Q: What does HSE06 (relaxed in HSE06) give for F on O's site in amorphous In-Ga oxide (In:Ga = 3:1) (remark: a learned potential made the glass; not checked against measurements; a lower hop is often missed; one hop doesn't show how mobile it is)?
A: The standard deviation over sites of the lowest single-hop barrier (charge +1, F moves to another place) is 0.53 eV.